| Crystal | Space group | Method | Result |
|---|---|---|---|
| G-phase Zr6Ni16Ge7 | - | DFT (r2SCAN) | density 8.56 g/cm³; energy above competing phases -29 meV/atom; cohesive energy 5.28 eV/atom; states at Fermi level 0.58 per eV per atom |
| CaMn2Ga2C | P4/mmm, no. 123 | DFT (r2SCAN) | shear modulus 67 GPa; Young's modulus 164 GPa |
| Ti4AlO2 | P63/mmc, no. 194 | DFT (r2SCAN) | volume 12.5 Å³ per atom |
| MgAu2HfO4 | P2/m, no. 10 | DFT (r2SCAN) | shear modulus 45 GPa; Young's modulus 121 GPa |
| PdHf4As2Te4 | P2/m, no. 10 | DFT (r2SCAN) | volume 23.9 Å³ per atom |
| MgBeTe2 | I-42d, no. 122 | the study of doping limits (r2SCAN, against HSE06's band edges) | p-type doping limit above the valence-band top -0.29 eV; n-type doping limit below the conduction-band bottom 0.62 eV; higher doping limit 0.62 eV |
| SrMgTe2 | P-3m1, no. 164 | DFT (r2SCAN) | electronic permittivity by r2SCAN 6.52 |
| ZrHgSiTe | P4/nmm | r2SCAN+rVV10 | density 7.85 g/cm³; energy above competing phases 21 meV/atom; cohesive energy 4.18 eV/atom; states at Fermi level 0.21 per eV per atom |
| Hf2Ta4C5 | C2 | DFT (r2SCAN) | volume 12.5 Å³ per atom |
| SrLaZnTaO6 (010) | Pc, no. 7 | DFT (r2SCAN) | ionization potential 6.46 eV |
| Rh5Ge3 (01-12) | R-3m, no. 166 | DFT (r2SCAN) | work function 4.53 eV |
| HfSi2P4 | R-3m, no. 166 | hybrid DFT (HSE06) | calculated band gap 0.00 eV |